| compound | symmetry | system | method | remark | lowest stable net charge [e] |
|---|---|---|---|---|---|
| 3C-SiC | F-43m | cobalt in an interstitial position (Co_i) | hybrid DFT (HSE06) | a lower state may be missing; this method missed its lab check | -1 |